r2SCAN meta-GGA gives lithium aluminum carbide (LiAlC) in P6_3/mmc, no. 194 an electron band mass of 0.30 mₑ.

DFT (PBEsol) predicts that CdCu2Se3SiTe in Cm, no. 8 has a formation energy of -0.30 eV atom⁻¹.